Simulation summary

- a free-standing (101) film of 8 cation layers cut from polar orthorhombic (Pca21) HfO2, polar axis c, with 3 H2O taken up on each face per 36 Å² cell: r2SCAN on r2SCAN+rVV10 geometries (remark: not checked against measurements; includes the effect of the field from its faces' net charge; it may have no barrier to the lower form; only metastable) surface excess energy per unit area relative to the parent crystal and gaseous H<sub>2</sub>O at 0 K, averaged over both sides 0.029 J/m^2, formation energy relative to monoclinic P21/c bulk and gas-phase H<sub>2</sub>O at 0 K 69.9 meV per cation